First-principles data

| Formula | Symmetry | System | Method | Remark | Result | expt. |
|---|---|---|---|---|---|---|
| Ga<sub>2</sub>Ca<sub>2</sub>O<sub>5</sub> | #46 | +2.4% [010] uniaxial strain | HSE | - | calculated band gap 3.79 eV | - |
| GaAl<sub>3</sub>P<sub>4</sub>S<sub>12</sub>Se<sub>4</sub> | #1 | - | r²SCAN | - | lattice constant a 8.027 Å; lattice parameter b 8.849 Å; unit-cell parameter c 9.925 Å; ρ 2.841 g/cm3; mean nearest-neighbour (NN) spacing 2.115 Å | - |
| TaRbCl<sub>6</sub> | #12 | - | rSCAN | - | directionally averaged hole effective mass (harmonic mean) 1.757 m_0 | - |
| AlNiIrFe | #47 | - | PET-OMat-S (machine-learned potential) | - | lowest zone-center optical phonon frequency (negative if imaginary) 119.4 cm^-1 | - |
| In3GaAl3P7 | R3m | +2% biaxial strain in the (0001) plane | MACE-MPA-0 (machine-learned potential) | - | E<sub>strained</sub> − E<sub>unstrained</sub> 9.238 meV/atom; mean in-plane stress σ<sub>∥</sub> (positive = tensile) 3.112 GPa | - |
| PdF<sub>3</sub> | #167 | biaxially strained by +2.4% in the (10-10) plane | GGA-PBEsol | - | average DOS within approximately ±0.2 eV of the Fermi level 0.704 states/eV per atom; E<sub>strained</sub> − E<sub>unstrained</sub> 2.641 meV/atom; mean in-plane stress σ<sub>∥</sub> (positive = tensile) 1.820 GPa | - |
| Cr<sub>3</sub>Mo<sub>5</sub> | #65 | - | MACE-MPA-0 (machine-learned potential) | - | lowest zone-center optical phonon frequency (negative if imaginary) 147.6 cm^-1 | - |
| Zn2SiO4 | I-42d | at 2.5 GPa | HSE | - | calculated band gap 4.75 eV | Zn2SiO4 (willemite, R-3) at ambient pressure: band gap = 5.4 eV |
| Al<sub>3</sub>InN<sub>2</sub>As<sub>2</sub> | #35 | same cell size and shape as InGa<sub>3</sub>N<sub>2</sub>As<sub>2</sub> | HSE | - | calculated band gap 0.00 eV | - |
| La<sub>5</sub>P<sub>4</sub>Sb | #71 | - | r²SCAN | - | ρ 5.322 g/cm3; mean nearest-neighbour (NN) spacing 3.031 Å; lattice constant a 4.341 Å; lattice parameter b 6.191 Å; unit-cell parameter c 21.83 Å; mean distance d<sub>avg</sub> of the 6 nearest atoms from the P site 3.063 Å | - |
| CdGeZn<sub>2</sub>O<sub>4</sub> | #10 | - | HSE | - | calculated band gap 1.75 eV | - |
| Mn<sub>6</sub>Te<sub>5</sub>S | #146 | -0.8% [11-20] uniaxial strain | GGA-PBEsol | - | volume per atom 20.2 Å3/atom | - |
| CoGe2 | P42/mnm | +2% biaxial strain in the (001) plane | AM05 | - | average DOS within approximately ±0.2 eV of the Fermi level 0.589 states/eV per atom; E<sub>strained</sub> − E<sub>unstrained</sub> 8.134 meV/atom; mean in-plane stress σ<sub>∥</sub> (positive = tensile) 3.929 GPa | - |
| SrCaPd2O6 | Amm2 | -2.4% uniaxial strain along [010] | DFT-LDA | - | calculated band gap 0.52 eV | - |
| 4H-ZnS | P63mc | +1% biaxial strain in the (11-20) plane | HSE | - | strong-absorption onset (α = 10 μm⁻¹) 4.679 eV; spectral reflectance at 589 nm 15.48 %; n(589 nm) 2.298; optical constant k at λ = 589 nm 0.000; n(193 nm) 2.940; optical constant k at λ = 193 nm 1.200 | unstrained ZnS (phase not stated): refractive index = 2.356 (298 K) |
| NiH3 | Pm-3m | - | rSCAN | - | average DOS within approximately ±0.2 eV of the Fermi level 0.211 states/eV per atom; average band velocity magnitude at E<sub>F</sub> 6.228 10⁵ m/s | - |
| MgCa<sub>2</sub>S<sub>3</sub> | #164 | - | GGA-PBEsol | - | formation energy per atom -1.96 eV/atom | - |
| HfSnS4 | C2/m | - | DFT-LDA | doubtful: it includes the strain energy of another functional's geometry | formation energy per atom -1.04 eV/atom | - |
| C<sub>8</sub>H<sub>22</sub>N<sub>2</sub>O<sub>20</sub> | #2 | external pressure of 4.5 GPa | rev-vdW-DF2 | doubtful | directionally averaged hole effective mass (harmonic mean) 2.462 m_0 | - |
| Ga<sub>3</sub>CuBa | #107 | biaxially strained by +1.6% in the (001) plane | GGA-PBEsol | - | volume per atom 21.2 Å3/atom | - |
| VKCs<sub>2</sub>Cl<sub>6</sub> | #225 | - | MACE-MPA-0 (machine-learned potential) | - | formation energy per atom -1.84 eV/atom | - |
| SeOH2 | Pca21 | at 1.5 GPa | HSE06+D3 | - | lattice constant a 4.195 Å; lattice parameter b 6.883 Å; unit-cell parameter c 6.530 Å; ρ 3.416 g/cm3; mean nearest-neighbour (NN) spacing 1.233 Å; minimum first-shell coordination distance d<sub>min</sub> of Se 1.479 Å | - |
| Ni<sub>3</sub>PtFe<sub>2</sub>Cr<sub>2</sub> | #107 | - | PET-OMat-S (machine-learned potential) | - | Voigt–Reuss–Hill shear modulus 97.69 GPa; Hill Young's modulus E<sub>H</sub> 246.5 GPa; C<sub>11</sub> 220.8 GPa; C<sub>12</sub> 135.1 GPa; C<sub>13</sub> 133.4 GPa; C<sub>33</sub> 328.3 GPa | - |
| Ru<sub>2</sub>LiNaO<sub>6</sub> | #5 | - | r²SCAN | - | spectral reflectance at 589 nm 19.65 %; n(589 nm) 2.108; optical constant k at λ = 589 nm 0.913; n(193 nm) 2.434; optical constant k at λ = 193 nm 1.478 | - |